| formula | system | functional | remark | result |
|---|---|---|---|---|
| amorphous Al2O3 with 7.2 OH per nm² | reaction O-H* + MoO2Cl2 → O-MoO2Cl* + HCl at a full inhibitor layer of chlorotrimethylsilane (bound by SiMe3Cl + H* → SiC3H9* + HCl; 2.7 per nm²), 1.11 nm² cell | ωB97M-V//r2SCAN+rVV10 | not checked against measurements; one patch of a glass that a learned potential made; the slab has a lower form | transition-state energy (relative to the separated reactants) 0.19 eV; activation barrier (from the adsorbed state) 0.82 eV; reaction energy (from the separated reactants to the adsorbed products) -0.42 eV; reaction energy (from the separated reactants to the separated products) -0.30 eV |
| cyclo[C(CH2CH3)(SiH2)CHCHCHCH]* → EtCp* + SiH2* on Ni/Si-terminated NiSi(111) | - | optB88-vdW//rev-vdW-DF2 | not checked against measurements | reaction energy (each species adsorbed separately) -0.81 eV |
| the gas-phase dissociation N2H⁺ → N2 + H⁺ | parent molecule: diazenyl radical | ωB97M-V//ωB97X-D3(BJ) | not checked against measurements | dissociation energy at 0 K 4.89 eV |
| acetylacetone (enol) adsorbed on Ru(0001), with a quarter layer of O in hcp hollows (2×2) | molecularly adsorbed at 0.99 per nm² | vdW-DF2 | - | shortest bond from adsorbate O to surface Ru 2.28 Å |
| dissociative attachment process e + C2F3Cl → F⁻ + CFClCF in the gas phase | parent molecule: chlorotrifluoroethylene | r2SCAN-D4//ωB97X-D3(BJ) | not checked against measurements | thermochemical threshold energy at 0 K 2.01 eV |
| (111) face of silicon with one hydrogen atom chemisorbed on each outermost atom | band of the Si-H stretch of SiH bonded to three Si (the lower in wavenumber of 2 such; one mode per cell) at the reacting site after the step Si-H* + SiMe3(NMe2) → Si-SiMe3* + HNMe2, lateral cell size 1.2 nm² | GGA-PBEsol | the product may have lower forms | mean length of the stretching bonds 1.511 Å |
| threefold-coordinated N with a dangling bond (bonded to three Ga) near the Al2O3/GaN(0001) interface | 1.0 Å into the GaN from interface 2, the N face, (000-1), of GaN against Al2O3, total charge 0, reaction: N• + H2 → N-H + H | r²SCAN | one path at one site in one model; the start is hardly a minimum; not checked against measurements | energy of the initial state relative to the neutral dangling bond alone and H2 in the gas 0.47 eV |
| SiBr2I adsorbed on Si-terminated ZrSi2(021) (axes c < a < b) | - | RPBE//rev-vdW-DF2 | the same calculation in rev-vdW-DF2 missed its lab check | formation energy (against HBr(g), SiH4(g), HI(g) and H2(g)) -2.14 eV |